DFT results

Task: estimate the HSE06 result for the gold interstitial (Au(i)) in wurtzite gallium nitride (space group P63mc) (most stable geometry for each charge state) (remark: not checked against measurements).
Answer: ε(+2/+1) − E_VBM at ΔV/V = -1.5% (hydrostatic) 0.009 eV, ε(+2/+1) − E_VBM at ΔV/V = +1.5% (hydrostatic) 0.071 eV, ε(+2/+1) − E_VBM at +2% biaxial (001) strain 0.161 eV and (+2/+1) charge transition level above the VBM at +1% strain under uniaxial stress along [100], most favorable defect orientation 0.042 eV

Q: What does harmonic transition-state theory on r2SCAN+rVV10//rev-vdW-DF2 give for the bond scission of adsorbed SiOH that gives OH* and Si* on molybdenum (110) (remark: the same calculation in rev-vdW-DF2 missed its lab check on barriers)?
A: The lg(k_fwd/s⁻¹) at 200 °C is 1.9, the lg(k_fwd/s⁻¹) at 300 °C is 3.6, the lg(k_fwd/s⁻¹) at 400 °C is 4.9 and the common logarithm of the rate constant of the back reaction in s⁻¹ per site, at 300 °C and unit coverages is 1.9.

Task: estimate the r2SCAN+rVV10 result for rutile TiO2 ((100) film at 0% biaxial strain, space group P42/mnm, the ideal rutile cell's axes) (remark: not checked against measurements).
Answer: cell length a 4.584 Å, b lattice parameter 4.584 Å, c-axis lattice constant 2.951 Å and unit-cell volume per formula unit (V/Z) 31.00 Å3

Task: estimate the HSE06 on r2SCAN geometries result for an O atom (bonded to 1 In and 2 Ga; 3.98 Å from the defect) at an O vacancy (charge 0; the missing O was bonded to 1 Ga and 3 Zn; nearest metals Zn at 1.5 Å, Zn at 1.6 Å, Zn at 1.6 Å, Ga at 2.7 Å and In at 3.5 Å) in amorphous oxide with a metal composition of In:Ga:Zn = 1:2:1 (remark: such values missed their lab check; a learned potential made the glass).
Answer: oxygen-17 quadrupolar coupling C_Q 5.38 MHz

Task: estimate the r2SCAN+rVV10 result for rock salt-type Ga0.75Sc0.25N:Y (12.5% of cations) (0 GPa, Ga30Sc12Y6N48 quasirandom supercell, single configuration).
Answer: average Bader charge of Ga 1.66 e, average Bader charge of Sc 1.92 e, average Bader charge of Y 2.00 e and average Bader charge of N -1.77 e

Q: What does r2SCAN+rVV10//rev-vdW-DF2 give for the bond scission of adsorbed CHC that gives C2* and H* on copper (111) (remark: the same calculation in rev-vdW-DF2 missed its lab check)?
A: The activation energy (Ea) relative to the adsorbed reactant state is 1.40 eV.

Q: What does r2SCAN-D4//ωB97X-D3(BJ) give for the gas-phase dissociative electron attachment e⁻ + ZrCl4(NMe3) → ZrCl3(NMe3) + Cl⁻ (remark: not checked against measurements)?
A: The reaction threshold energy from thermochemistry at 0 K is 1.16 eV.

Task: estimate the LAK on r2SCAN geometries result for an O atom (bonded to 2 In and 1 Zn at 1.91 to 2.03 Å) in amorphous oxide with a metal composition of In:Ga:Zn = 3:1:1 (undefected host, quenched structure no. 1) (remark: such values missed their lab check; a learned potential made the glass).
Answer: oxygen-17 quadrupolar coupling C_Q 3.79 MHz

Q: What does HSE06 on r2SCAN geometries give for the coherent twin boundary on (111) in aluminum arsenide (space group F-43m) (ortho-twin, ε∥ = −2% (biaxial), boundary spacing 36 Å) (remark: not checked against measurements)?
A: The theoretical bandgap of the fault-free crystal is 1.916 eV.

Task: estimate the r2SCAN result for silicon at the (10-13)[1-210] symmetric tilt grain boundary in hcp ruthenium (A = 0.67 nm² per solute) (remark: not checked against measurements; the host has moments that may be an artifact).
Answer: ΔE_seg,FS from substitutional bulk Ru, minimum-energy site on either fracture surface, negative if bound -1.59 eV

Task: estimate the r2SCAN+rVV10 result for Y-doped wurtzite GaN with Y on 33.3% of cation sites ((0001)-oriented film at -2% biaxial strain, single Ga32Y16N48 special quasirandom structure).
Answer: density ρ 5.758 g cm⁻³, effective polar phonon frequency perpendicular to c 490 1/cm and effective polar phonon frequency parallel to c 434 1/cm

Task: estimate the r2SCAN result for an O atom (bonded to 2 In and 2 Zn; 3.88 Å from the defect) at an O vacancy holding one H (charge +1; as H on metal; the missing O was bonded to 2 In and 2 Ga; nearest metals Ga at 1.9 Å, In at 2.2 Å, Ga at 2.6 Å, In at 2.8 Å and In at 3.5 Å) in a-InGaZnO4 (cooling rate 270 K/ps) (remark: not checked against measurements; a learned potential made the glass; without the cell's charged background, about 0.2 eV higher per unit of positive charge; with the core hole its sign may differ).
Answer: O 1s binding energy shift without final-state effects, relative to the O average in the defect-free film -0.16 eV and initial-state contribution to the O 1s binding energy shift, referenced to the same atom with no defect present -0.07 eV

Q: What does scalar-relativistic PBE0 give for an isolated pair of neutral Li and Mg atoms (lowest electronic state found, spin-unrestricted) (remark: unlike r2SCAN's)?
A: The Nα − Nβ at R = 0.1 Å is 1.

Task: estimate the HSE06 on r2SCAN+rVV10 geometries result for a free-standing (10-10) film of 6 cation layers cut from wurtzite (P63mc) AlN (bare) (remark: not checked against measurements; the k-mesh can miss a band edge).
Answer: mean ionization potential (IP) of the top and bottom surfaces 6.33 eV, electron affinity referenced to the mean vacuum level of the two surfaces 2.36 eV and theoretical E_gap (counting any surface states) 3.97 eV

Q: What does PBEsol give for anatase TiO2 with 4 In for Ti and 4 Ta for Ti in 8 formula units (lowest arrangement found, stress-free) (remark: the same calculation in r2SCAN+rVV10 missed its lab check; these methods wrongly put other TiO2 phases below rutile)?
A: The ΔE vs. rutile is -2.0 meV per formula unit.

Task: estimate the optB86b-vdW on r2SCAN geometries result for Ti(i) migration in tungsten disilicide (space group I4/mmm) (remark: not checked against measurements; may not be converged with the cell's size).
Answer: transition-state solution energy of Ti, highest saddle, vs. elemental bulk Ti 7.21 eV

Q: What does PBE0-D3(BJ)//ωB97X-D3(BJ) give for the gas-phase dissociative electron attachment e⁻ + Ir(O)H → IrO⁻ + H (remark: not checked against measurements)?
A: The reaction threshold energy from thermochemistry at 0 K is 1.03 eV.

Task: estimate the HSE06 result for the vacancy-vacancy pair (V(Si)–V(O)) in α-quartz silica (overall spin moment 0 μB when the defect charge is +2, 1 μB when it is +1, metastable arrangement when it is +1) (remark: one charge is never the lowest (negative U); an unsure charge correction; such values missed their lab check).
Answer: E_rel (q = +2, from the q = +1 geometry) 2.00 eV, S (q = +2, from the q = +1 geometry) 53, effective harmonic phonon energy of the q = +2 potential energy curve in the +2/+1 configuration coordinate diagram 33 meV, E_rel (q = +1, from the q = +2 geometry) 2.72 eV, S (q = +1, from the q = +2 geometry) 52 and effective harmonic phonon energy of the q = +1 potential energy curve in the +2/+1 configuration coordinate diagram 48 meV

Task: estimate the r2SCAN-D4//ωB97X-D3(BJ) result for gaseous RuO2Cl2 (name: dichlorodioxoruthenium) (remark: not checked against measurements).
Answer: adiabatic ionization energy 9.74 eV, E(neutral) − E(anion) with both at the neutral equilibrium geometry 2.76 eV, adiabatic EA 3.33 eV and vertical electron detachment energy of the anion 3.40 eV

Q: What does r2SCAN+rVV10//rev-vdW-DF2 give for the reaction CH2CH* → CH2* + CH* on Si-terminated IrSi(011) (axes b < a < c) (remark: the same calculation in rev-vdW-DF2 missed its lab check)?
A: The activation energy (Ea) relative to the adsorbed reactant state is 1.60 eV.

Task: estimate the r2SCAN+rVV10//rev-vdW-DF2 result for NH3 adsorbed on Ni(111) (remark: the same calculation in rev-vdW-DF2 missed its lab check).
Answer: Ead (negative = bound) -1.05 eV

Task: estimate the TASK on r2SCAN geometries result for the F-43m InP host with magnesium incorporated at 3.12% of the indium lattice positions (6.1×10²⁰ cm⁻³) (neutral dopant repeated periodically, cell clamped at the dopant-free r2SCAN+rVV10 lattice, SO coupling ignored) (remark: not checked against measurements).
Answer: Fermi level depth below the valence band maximum (undoped host, rigid-band approximation, same hole concentration) 0.183 eV and Fermi-level density of states N(EF) for the same number of holes in rigid host bands 5.1e+21 per eV per cm³

Q: What does r2SCAN+rVV10 give for a free-standing (101) film of 8 cation layers cut from polar orthorhombic (Pca21) ZrO2 (polar axis c, with 1 HCl taken up on each face per 37 Å² cell, faces named by its polarization as cut) (remark: not checked against measurements; the film left that phase as it relaxed, and what it became depends on the search)?
A: The bulk-referenced out-of-plane strain between cation planes 7 and 8 (labeled from the face with positive bound polarization charge) is -15.3 %.

Task: estimate the rev-vdW-DF2 result for an adlayer of CoCp on Si-terminated CoSi2(111) (A = 1.49 nm²).
Answer: φ (coverage 2.7 nm⁻²) 3.42 eV, Δq_Bader per adsorbate (mean, negative for electron gain) at 2.7 nm⁻² 0.03 e, φ (coverage 3.4 nm⁻²) 4.17 eV, Δq_Bader per adsorbate (mean, negative for electron gain) at 3.4 nm⁻² -0.12 e, φ (coverage 4.0 nm⁻²) 4.52 eV and Δq_Bader per adsorbate (mean, negative for electron gain) at 4.0 nm⁻² -0.26 e

Q: What does r2SCAN on r2SCAN+rVV10 geometries give for a surface O atom (bonded to 2 H and Hf; donating an H bond to O; 0.1 Å above the adsorbate-free surface's top heavy atom) beside reacted ZrCl4 (split into Cl3Zr (on Hf and O) and Cl (on Hf)) on hydroxylated monoclinic HfO2(-111), with 2.3 terminal OH and 2.3 bridging OH per nm² (coverage 0.76 per nm²) (remark: other products may be lower)?
A: The Q_Bader of O (ground state) is -1.34 e and the Bader charge of O with the core hole (hole charge included) is -1.04 e.

Task: estimate the r2SCAN+rVV10 result for single sodium adatom on suspended monolayer ZrS2 (1T polytype) without defects (at the top of the penetration barrier) (remark: the spin state depends on the k-mesh).
Answer: Hirshfeld magnetic moment of Na 0.00 Bohr magnetons and total magnetic moment 1 Bohr magnetons

Task: estimate the dielectric-dependent range-separated hybrid r2SCAN result for the I adatom defect in free-standing monolayer MoS2 (2H phase).
Answer: thermodynamically stable charge state with the Fermi level at mid-gap 0.00 e, maximum stable charge state 1 e and stable charge state, min. -1 e

Q: What does scalar-relativistic ωB97M-V give for the Rh + Cd system (two neutral atoms in free space) (energy: CM frame, scattering: classical, potential: repulsive part, state: lowest found) (remark: not checked against measurements)?
A: The momentum transfer cross-section σmt at a collision energy of 100 eV is 5.17 Å², the momentum transfer cross-section σmt at a collision energy of 300 eV is 3.30 Å², the momentum transfer cross-section σmt at a collision energy of 1000 eV is 1.86 Å² and the momentum transfer cross-section σmt at a collision energy of 3000 eV is 1.03 Å².

Q: What does ωB97M-V//PBE0-D3(BJ) give for the gas-phase reaction [BMe2F]2 → 2 BMe2F (remark: not checked against measurements; the dimer is a loose pair)?
A: The dissociation enthalpy at 298 K is 11.9 kJ/mol, the reaction Gibbs energy, ΔrG, at T = 298 K and p = 1 bar is -26 kJ/mol, the reaction Gibbs energy, ΔrG, at T = 500 K and p = 1 bar is -56 kJ/mol and the reaction Gibbs energy, ΔrG, at T = 700 K and p = 1 bar is -86 kJ/mol.

Task: estimate the vdW-DF2 result for ZnMe2 adsorbed on bare Ir(111) (coverage 0.98 per nm², reacted: split into ZnCH3 (on Ir) and CH3 (on Ir), 1 Zn-C bond opened).
Answer: shortest C-Ir bond length between adsorbate and surface 2.17 Å

Task: estimate the HSE06 on r2SCAN+rVV10 geometries result for the polar Pca2₁ phase of HfO2 with 3.12 cat.% Ba and compensating vacancies on 1.56% of O sites ((001) epitaxial film, biaxial strain of -2%, alloy modelled by one Hf31BaO63 SQS, spatially uniform switching by oxygen transit through the metal planes, via Pbcm).
Answer: theoretical E_gap (at the transition state) 5.18 eV

Task: estimate the r2SCAN ΔSCF on r2SCAN+rVV10 geometries result for a C atom (in C5H8O2; bonded to H and 2 C) of reacted acetylacetone (enol) (inserted into a surface Si-Si bond) on OH- and H-passivated Si(100)-2×1 (one of each per dimer, OH lining one side of the row and H the other) (surface concentration Γ = 0.85 nm⁻²) (remark: not checked against measurements; other products may be lower).
Answer: C 1s XPS chemical shift vs. C bonded to H and 2 C in the free acetylacetone (Hacac) molecule -1.54 eV, initial-state part of the C 1s shift (relative to C bonded to H and 2 C in gaseous Hacac) 0.16 eV and final-state (screening) part of the C 1s shift (relative to C bonded to H and 2 C in gaseous Hacac) -1.70 eV